At the DFT (PBEsol) level, a neutral Ti vacancy in TiRh2Si (I4/mmm) (32-atom cell) shows a DOS near E$_F$ (about ±0.4 eV) of 0.394 states/eV per atom.
At the PET-OMat-S+D3(BJ) (machine-learned potential) level, a neutral Se vacancy (VSe) (site 2 of 6) in In$_2$Ga$_2$Se$_3$Te (Pm, monoclinic) (32-atom supercell, referenced to the pure elements) shows a formation energy E$_f$ of 2.2 eV.
According to r2SCAN+D3(BJ), a Te dopant on a S site (TeS) (site 1 of 6) in BiAs$_3$S$_6$ (P2$_1$/m, monoclinic) (1 of 24 replaced) has a substitution energy E$_{sub}$ of 0.2 eV.
According to rVV10, a 2D sheet of NiCl$_2$ (P6$_3$mc, hexagonal) (thickness 1 layer) has an ionization energy of 6.8 eV.